First-principles data

Compound & Case & Method & Remark & Result \\
\hline
boron in place of carbon close to where SiO2 meets the polar surfaces of the 4H polytype of SiC & 6.4 Å into the 4H-SiC from interface 1, the Si face, (0001), of 4H-SiC against SiO2 & r2SCAN & one site in one model; the same calculation in HSE06 missed its lab check & 0/-1 trap level above the valence band edge of 4H-SiC 0.39 eV \\
H-containing O vacancy near the Al2O3 interface with the 4H-SiC(0001) face & 0.8 Å into the amorphous Al2O3 from interface 1, the Si face, (0001), of 4H-SiC against Al2O3 & HSE06 & one site in one model; the glass itself may hold the carrier; includes a wider rearrangement of the stack; this method missed its lab check & +1/-1 trap level above the valence band edge of 4H-SiC 2.82 eV \\